{"formula": "ordinary bond between two Si atoms near the SiO2/Si(001) boundary in model 2", "case": "1.9 Å into the Si from interface 1, total charge 0, reaction: Si-Si + NH3 → Si-NH2 + H-Si", "xc": "HSE06 + transition-state theory with a kT/h prefactor", "remark": "one path at one site in one model; an end point may not be fully relaxed; more than one step, with one saddle converged; not checked against measurements", "log10 k_−1 (k_−1 in s⁻¹, reverse step, ZPE-corrected) at 125 °C": -11.8, "log10 k_−1 (k_−1 in s⁻¹, reverse step, ZPE-corrected) at 400 °C": -1.5}
{"formula": "a regular O atom near the interface of SiO2 on Si0.75Ge0.25(001) strained to Si", "case": "0.5 Å into the amorphous SiO2 from interface 1, total charge +1, reaction: H in a bond of the channel → H on the interface's O", "xc": "HISS + transition-state theory with a kT/h prefactor", "remark": "one path at one site in one model; not checked against measurements", "log10 k_−1 (k_−1 in s⁻¹, reverse step, ZPE-corrected) at 125 °C": -3.5, "log10 k_−1 (k_−1 in s⁻¹, reverse step, ZPE-corrected) at 400 °C": 3.4}
{"formula": "an O vacancy near the interface of SiO2 on Si0.5Ge0.5(001) strained to Si", "case": "5.7 Å into the amorphous SiO2 from interface 1, total charge 0, reaction: Si-Si + H2 → Si-H + H-Si", "xc": "RPBE + transition-state theory with a kT/h prefactor", "remark": "one path at one site in one model; not checked against measurements", "log10 k_−1 (k_−1 in s⁻¹, reverse step, ZPE-corrected) at 125 °C": -21.9, "log10 k_−1 (k_−1 in s⁻¹, reverse step, ZPE-corrected) at 400 °C": -7.4}
{"formula": "O vacancy near the interface of HfO2/SiO2 on Si(110)", "case": "0.4 Å into the amorphous SiO2 from interface 3, the second interface of SiO2 with HfO2, total charge 0, reaction: Si-Si + H2 → Si-H + H-Si", "xc": "RPBE + transition-state theory with a kT/h prefactor", "remark": "one path at one site in one model; not checked against measurements", "log10 k_−1 (k_−1 in s⁻¹, reverse step, ZPE-corrected) at 125 °C": -14.3, "log10 k_−1 (k_−1 in s⁻¹, reverse step, ZPE-corrected) at 400 °C": -2.9}